First-principles data

Task: estimate the PET-MAD-S 1.6 (machine-learned potential) result for a neutral Ga antisite on the Sb site (Ga_{Sb}) (site 5 of 5) in Ga₆PSb₅ [P1] (24-atom cell, from the pure elements).
Answer: formation enthalpy 1.22 eV

Task: estimate the MACE-MPA-0 (machine-learned potential) result for a neutral vacancy on the In sublattice (V_{In}) in InTe [Fm3̄m] (32-atom cell, In-rich).
Answer: formation enthalpy 0.41 eV

Q: What does DFT (PBE) give for neutral H in an interstitial position (Hᵢ) in Pb₂MoWO₈ [I4̄] (24-atom cell, from the pure elements) (remark: doubtful: it includes the strain energy of another functional's geometry)?
A: The formation enthalpy is 1.23 eV.

Task: estimate the DFT (r2SCAN) result for a neutral vacancy on the Ga sublattice (V_{Ga}) (site 2 of 4) in In₂Ga₄AsSb₅ [Pm] (24-atom cell, from the pure elements).
Answer: formation enthalpy 2.58 eV

Q: What does DFT (PBEsol) give for neutral H in an interstitial position (Hᵢ) in TiP [P6₃/mmc] (32-atom cell, P-rich)?
A: The formation enthalpy is 0.66 eV.

Task: estimate the DFT (PBE) result for a neutral vacancy on the Zr sublattice (V_{Zr}) in ZrTiN₂ [P6̄m2] (36-atom cell, from the pure elements) (remark: doubtful: it includes the strain energy of another functional's geometry).
Answer: formation enthalpy 3.39 eV

Q: What does PET-OMat-S (machine-learned potential) give for a neutral Ge antisite on the Si site (Ge_{Si}) (site 5 of 5) in GeSi₅N₈ [Pm] (28-atom cell, from the pure elements)?
A: The formation enthalpy is 2.65 eV.

Task: estimate the PET-MAD-S 1.6 (machine-learned potential) result for a neutral vacancy on the Ag sublattice (V_{Ag}) (site 3 of 3) in MgAg₂ [C2/m] (36-atom cell, Ag-rich).
Answer: formation enthalpy 0.78 eV

Q: What does PET-OMAD-S (machine-learned potential) give for a neutral vacancy on the Pd sublattice (V_{Pd}) in CaPd₂P₂ [I4/mmm] (25-atom cell, from the pure elements)?
A: The formation enthalpy is 1.02 eV.

Q: What does PET-OMAD-S (machine-learned potential) give for a neutral vacancy on the Se sublattice (V_{Se}) (site 4 of 4) in W₃MoSe₄Te₄ [P3m1] (36-atom cell, from the pure elements) (remark: doubtful: it includes the strain energy of another functional's geometry)?
A: The formation enthalpy is 3.55 eV.

Q: What does optB86b-vdW give for a neutral vacancy on the C sublattice (V_{C}) (site 2 of 2) in 4H-SiC (32-atom cell, C-rich) (remark: doubtful: it includes the strain energy of another functional's geometry)?
A: The formation enthalpy is 4.06 eV.

Task: estimate the DFT (PBE) result for neutral interstitial N (Nᵢ) in theta-TaN [P6̄m2] (36-atom cell, N-rich).
Answer: formation enthalpy 4.51 eV

Q: What does DFT (PBE) give for neutral interstitial Sb (Sbᵢ) in GeBi₃SbSe₇ [P3m1] (36-atom cell, from the pure elements) (remark: doubtful: it includes the strain energy of another functional's geometry)?
A: The formation enthalpy is 2.75 eV.

Q: What does rev-vdW-DF2 give for neutral interstitial B (Bᵢ) in TiNbB₂ [Amm2] (28-atom cell, from the pure elements) (remark: doubtful: it includes the strain energy of another functional's geometry)?
A: The formation enthalpy is 2.06 eV.

Q: What does DFT (LDA) give for a neutral vacancy on the Se sublattice (V_{Se}) in CdZnSe₂ [P4̄m2] (32-atom cell, from the pure elements) (remark: doubtful: it includes the strain energy of another functional's geometry)?
A: The formation enthalpy is 2.88 eV.

Task: estimate the DFT (LDA) result for a neutral Al vacancy in Ga3AlP3As [P3m1] (32-atom cell, from the pure elements) (remark: doubtful: it includes the strain energy of another functional's geometry).
Answer: formation enthalpy 4.73 eV